monoclinic GaAlO3, under biaxial strain of -3% in the (001) plane; DFT-PBEsol; longest distance from Al to its first shell of neighbours 1.792 Å; strain normal to the (001) plane 2.093 %
Ga3AlP4 (Amm2), under biaxial strain of -2% in the (001) plane; DFT-PBE; longest distance from Al to its first shell of neighbours 2.364 Å; strain normal to the (001) plane 1.742 %
Mg3Al4 (C2/m), under biaxial strain of +2% in the (001) plane; DFT (LDA); longest distance from Al to its first shell of neighbours 3.285 Å; strain normal to the (001) plane -1.895 %
InAlO3 (Cm), under biaxial strain of +0.8% in the (010) plane; DFT-PBEsol; longest distance from Al to its first shell of neighbours 2.038 Å; strain normal to the (010) plane -0.393 %
PdCu4Al4Sn (Cm), under biaxial strain of +1.5% in the (001) plane; DFT-PBEsol; longest distance from Al to its first shell of neighbours 3.141 Å; strain normal to the (001) plane -1.472 %
GaAl4Sb5 (Imm2), under biaxial strain of -0.75% in the (010) plane; DFT-PBEsol; longest distance from Al to its first shell of neighbours 2.667 Å; strain normal to the (010) plane 0.500 %
ScAl3O6 (Cm), under biaxial strain of +0.5% in the (100) plane; DFT-PBE; longest distance from Al to its first shell of neighbours 2.184 Å; strain normal to the (100) plane -0.386 %
eta2-AlCu (C2/m), under biaxial strain of +3% in the (001) plane; DFT-r2SCAN; longest distance from Al to its first shell of neighbours 3.103 Å; strain normal to the (001) plane -1.753 %
CoCuAl5 (Cm), ε_[010] = +1.2%, uniaxial; DFT-r2SCAN; longest distance from Al to its first shell of neighbours 3.061 Å; mean transverse strain -0.273 %
Ga2AlN3 (Cm), -0.75% biaxial strain in the (001) plane; DFT-PBE; longest distance from Al to its first shell of neighbours 1.918 Å; strain normal to the (001) plane 0.524 %
Sb2TiAlO6 (Pmm2), under an applied pressure of 7.5 GPa; DFT-PBEsol; longest distance from Al to its first shell of neighbours 1.893 Å; change in volume -7.286 %
CuIn2Al3O8 (Cm), under biaxial strain of +1.6% in the (001) plane; DFT-PBE; longest distance from Al to its first shell of neighbours 2.016 Å; strain normal to the (001) plane -1.664 %
InAl3P2As2 (Pmm2), under an applied pressure of 1 GPa; DFT-r2SCAN; longest distance from Al to its first shell of neighbours 2.446 Å; change in volume -1.241 %
AlB3N4 (Imm2); PBE+D3(BJ); longest distance from Al to its first shell of neighbours 1.698 Å
In2AlAsSb2 (F222), +3% biaxial strain in the (001) plane; DFT-PBEsol; longest distance from Al to its first shell of neighbours 3.171 Å; strain normal to the (001) plane -1.986 %
MgGaAlO4 (Imma); DFT-PBE; longest distance from Al to its first shell of neighbours 1.956 Å
InAl2P3 (Pmm2), -2.4% biaxial strain in the (010) plane; DFT-PBE; longest distance from Al to its first shell of neighbours 2.400 Å; strain normal to the (010) plane 1.645 %
InAl5 (C2/m), ε_[001] = +4.5%, uniaxial; DFT-PBE; longest distance from Al to its first shell of neighbours 3.086 Å; mean transverse strain -1.946 %
RhCuAl4 (Cmmm), under an applied pressure of 5 GPa; DFT-r2SCAN; longest distance from Al to its first shell of neighbours 2.955 Å; change in volume -3.830 %
La2YAl3O9 (Cmmm), under biaxial strain of +3% in the (001) plane; DFT-PBE; longest distance from Al to its first shell of neighbours 1.967 Å; strain normal to the (001) plane -2.027 %
Ta3Al5 (Pmmm), +1.2% biaxial strain in the (010) plane; DFT-r2SCAN; longest distance from Al to its first shell of neighbours 2.999 Å; strain normal to the (010) plane -1.223 %
Ga3AlP2As2 (Amm2), +1.2% uniaxial strain along [010]; DFT-PBE; longest distance from Al to its first shell of neighbours 2.469 Å; mean transverse strain -0.268 %
InAlAsN (Pmm2), under biaxial strain of +1.5% in the (001) plane; DFT-PBE; longest distance from Al to its first shell of neighbours 1.913 Å; strain normal to the (001) plane -1.573 %
In3AlGaAs5 (Cm), +1% uniaxial strain along [010]; DFT-PBEsol; longest distance from Al to its first shell of neighbours 2.492 Å; mean transverse strain -0.269 %
Al4SnO8 (C2/m), +0.75% biaxial strain in the (001) plane; DFT-PBEsol; longest distance from Al to its first shell of neighbours 2.039 Å; strain normal to the (001) plane -0.454 %
La2LuAl3O9 (Cmmm), under an applied pressure of 6 GPa; DFT-r2SCAN; longest distance from Al to its first shell of neighbours 1.877 Å; change in volume -2.582 %
Ga7AlP3As5 (Pm), under biaxial strain of +2% in the (001) plane; DFT-PBEsol; longest distance from Al to its first shell of neighbours 2.471 Å; strain normal to the (001) plane -0.904 %
Al4Sb3As (Amm2), under biaxial strain of +0.8% in the (001) plane; DFT-PBE; longest distance from Al to its first shell of neighbours 2.716 Å; strain normal to the (001) plane -0.754 %
2H Cu3Al martensite, under biaxial strain of -3% in the (001) plane; DFT-r2SCAN; longest distance from Al to its first shell of neighbours 2.624 Å; strain normal to the (001) plane 2.849 %
InGa2AlSb4 (Cm), +1.5% uniaxial strain along [100]; DFT-PBE; longest distance from Al to its first shell of neighbours 2.728 Å; mean transverse strain -0.303 %
Co2AlBi (P21), ε_[010] = +1%, uniaxial; DFT-PBE; longest distance from Al to its first shell of neighbours 2.802 Å; mean transverse strain -0.358 %
Al8P7As (Cm), under biaxial strain of -1% in the (010) plane; DFT-PBEsol; longest distance from Al to its first shell of neighbours 2.581 Å; strain normal to the (010) plane 0.648 %